Crystal  Space group  Method  Average volume per atom [Å3/atom]
W4Ta5  No. 139  DFT (r2SCAN)  17.0